Calculated properties

crystal	system	method	remark	impurity segregation energy with respect to the substitutional position in bulk Mo (negative = attractive) [eV]
Zn located at the Σ5 (001) twist grain boundary of bcc Mo	solute swapped for a Mo atom 0.4 Å from the plane of the boundary, one per 0.99 nm² of boundary area	r²SCAN	this method missed its lab check	-0.56